Within r2SCAN, C$_{N}$ in cubic BN (C3v-symmetric defect, net charge +1) (remark: the structure may be metastable in r2SCAN) is found to have an average distance between the defect C atom and 3 neighboring B atoms of 1.551 angstrom and a total spin magnetic moment of 0 μB.